tetragonal ZrO₂; DFT-PBE; lowest optical phonon at the zone centre (negative if imaginary): 73.17 cm⁻¹
cubic Sc₃BSn (Pm-3m), -2% [111] uniaxial strain; DFT-PBEsol; lowest optical phonon at the zone centre (negative if imaginary): 127.4 cm⁻¹
tetragonal KLaSn₂O₆ (P4/mmm); DFT-PBEsol (remark: doubtful); lowest optical phonon at the zone centre (negative if imaginary): 33.73 cm⁻¹
2H-SiC, +1.5% biaxial strain parallel to (0001); rSCAN; lowest optical phonon at the zone centre (negative if imaginary): 271.3 cm⁻¹
cubic TiSiO₄ (F-43m), sheared by +3.6% between the [110] and [001] axes; rigid-ion Morse (force field); lowest optical phonon at the zone centre (negative if imaginary): 47.65 cm⁻¹
cubic VH₂ (Fm-3m), same cell size and shape as TiH₂; DFT-r2SCAN (remark: doubtful); lowest optical phonon at the zone centre (negative if imaginary): 982.2 cm⁻¹
GaGeSiO6 (P2); MACE-MPA-0 (machine-learned potential); lowest optical phonon at the zone centre (negative if imaginary): -62.76 cm⁻¹
orthorhombic InGaBSb₃ (Imm2); PET-MAD-S 1.6 (machine-learned potential); lowest optical phonon at the zone centre (negative if imaginary): 46.52 cm⁻¹
tetragonal WGe₂ (I4/mmm), 3 GPa; DFT-PBEsol; lowest optical phonon at the zone centre (negative if imaginary): 176.5 cm⁻¹
hexagonal KZnP (P6₃/mmc), +1% biaxial strain parallel to (0001); DFT-r2SCAN; lowest optical phonon at the zone centre (negative if imaginary): 60.14 cm⁻¹
TaW2N3 (P-6m2); PET-OMAD-S (machine-learned potential); lowest optical phonon at the zone centre (negative if imaginary): 82.16 cm⁻¹
trigonal LuInGa₂O₆ (P-3m1), -2% biaxial strain parallel to (0001); DFT-PBEsol; lowest optical phonon at the zone centre (negative if imaginary): 76.36 cm⁻¹
Ir2Si (P63/mmc), at 20 GPa; DFT (LDA); lowest optical phonon at the zone centre (negative if imaginary): -99.87 cm⁻¹
cubic CsO₄Cl, +2.4% biaxial strain parallel to (001); DFT-PBE (remark: doubtful); lowest optical phonon at the zone centre (negative if imaginary): -39.61 cm⁻¹
rhombohedral KNbO₃; DFT (LDA); lowest optical phonon at the zone centre (negative if imaginary): 134.1 cm⁻¹
trigonal SnSi₃ (P3m1); CHGNet 0.3.0 (machine-learned potential); lowest optical phonon at the zone centre (negative if imaginary): 48.69 cm⁻¹
wurtzite AlAs; DFT (LDA); lowest optical phonon at the zone centre (negative if imaginary): 67.85 cm⁻¹; mean electronic relative permittivity: 9.471; long-wavelength refractive index (mean over directions): 3.078; vs experiment: AlAs (F-43m): refractive index 3.18 (at the band-gap energy); AlAs (zinc-blende, F-43m): electronic permittivity 8.2
rhombohedral WSSe (R3m), +1.5% biaxial strain parallel to (0001); GFN1-xTB (tight binding); lowest optical phonon at the zone centre (negative if imaginary): 210.8 cm⁻¹
cubic SrTiO₃, +2% [110] uniaxial strain, lateral dimensions fixed; DFT-PBEsol; lowest optical phonon at the zone centre (negative if imaginary): -149.6 cm⁻¹
hexagonal Ca₃BPO₃ (P6₃/mmc); SevenNet-0 (machine-learned potential); lowest optical phonon at the zone centre (negative if imaginary): 74.54 cm⁻¹
tetragonal CaTi₂SnS₆ (P4/mmm); PET-OMAD-S (machine-learned potential); lowest optical phonon at the zone centre (negative if imaginary): -154.3 cm⁻¹
wurtzite ZnSe (P6₃mc); WC; lowest optical phonon at the zone centre (negative if imaginary): 44.26 cm⁻¹
monoclinic Sn₃Ge₄SeTe₆ (Cm); PET-MAD-S 1.6 (machine-learned potential); lowest optical phonon at the zone centre (negative if imaginary): 27.63 cm⁻¹
orthorhombic SnGe₂SiO₈ (Immm); SevenNet-0 (machine-learned potential); lowest optical phonon at the zone centre (negative if imaginary): -144.0 cm⁻¹